Computed values

r2SCAN+D3(BJ) run on HfPtS3Se (P3m1) finished: highest zone-centre vibration of the computed cell = 339.7 cm⁻¹
PET-MAD-S 1.6 (machine-learned potential) run on AlB2-type WB2 finished: highest zone-centre vibration of the computed cell = 884.9 cm⁻¹
GGA-PBEsol run on rhombohedral MgSiSe3 (R-3, rhombohedral) finished: highest zone-centre vibration of the computed cell = 392.3 cm⁻¹
GGA-PBEsol run on monoclinic InGaAlSb3 (indium gallium aluminum antimonide) (Cc, monoclinic) finished: highest zone-centre vibration of the computed cell = 308.7 cm⁻¹
HSE run on BaAgO4 (P-1) finished: highest zone-centre vibration of the computed cell = 1277 cm⁻¹
r²SCAN run on monoclinic Cs2H2SeS (Pm, monoclinic) finished: highest zone-centre vibration of the computed cell = 2659 cm⁻¹, energy of mixing from CsHS and CsHSe in the P21/m structure = 2.938 meV/atom
HSE run on orthorhombic Li3RhO4 (lithium rhodium oxide) (Cmmm, orthorhombic), under biaxial strain of +2% in the (010) plane finished: highest zone-centre vibration of the computed cell = 722.7 cm⁻¹, largest spin moment on one atom = 0.991 μB, energy relative to the unstrained cell = 3.453 meV/atom, mean in-plane stress, positive in tension = 3.055 GPa
HSE run on orthorhombic Li2Pd3O4 (lithium palladium oxide) (Immm, orthorhombic) finished: highest zone-centre vibration of the computed cell = 635.6 cm⁻¹
EAM (force field) run on tetragonal Pt4Ni intermetallic (I4/m, tetragonal) finished: highest zone-centre vibration of the computed cell = 197.1 cm⁻¹
r²SCAN run on rhombohedral Ba2BiSbO6 finished: highest zone-centre vibration of the computed cell = 684.4 cm⁻¹
r2SCAN+D3(BJ)-ATM run on CsKRbIrH6 (F-43m) finished: highest zone-centre vibration of the computed cell = 2089 cm⁻¹
HSE run on rhombohedral Rh4As4SeS3 (R3, rhombohedral) finished: highest zone-centre vibration of the computed cell = 390.3 cm⁻¹, energy of mixing from RhAsS and RhAsSe in the P213 structure = 9.717 meV/atom
GGA-PBEsol run on cubic Be3CdS4 (beryllium cadmium sulfide) (P-43m, cubic) finished: highest zone-centre vibration of the computed cell = 563.9 cm⁻¹, energy of mixing from CdS and BeS in the F-43m structure = 98.84 meV/atom
MACE-MPA-0 (machine-learned potential) run on tetragonal ZrNbGe (zirconium niobium germanide) (P4/nmm, tetragonal) finished: highest zone-centre vibration of the computed cell = 262.6 cm⁻¹
PET-OMat-S (machine-learned potential) run on orthorhombic ZrNi3 intermetallic (Fmmm, orthorhombic) finished: highest zone-centre vibration of the computed cell = 239.7 cm⁻¹
GGA-PBEsol run on Ca6HfO8 (Fm-3m) finished: highest zone-centre vibration of the computed cell = 606.4 cm⁻¹